Within DFT-r2SCAN, brezinaite (Cr3S4) is found to have a largest atomic moment of 3.23 μB, a magnetisation of 0.00 T and a lead of parallel spins over the best other order of -5 meV per magnetic atom. In experiments on it, the ordered moment is 2.3 μB (monoclinic, for Cr, neutron diffraction).

Within DFT-r2SCAN, BaTi5GaN2 (Cmcm) (remark: the magnetic order is undecided) is found to have a largest atomic moment of 0.09 μB, a magnetisation of 0.01 T and a size of the spin polarisation at Fermi level of 5 %.

Bi2O3 (bismuth(III) oxide) (Pnma, orthorhombic) was studied in r2SCAN+rVV10, where its net moment equals 0.00 μB per atom.

Within r2SCAN+U, AgNiO5Y2 (P3, trigonal) (remark: the magnetic order is undecided) is found to have a net moment of 0.11 μB per atom.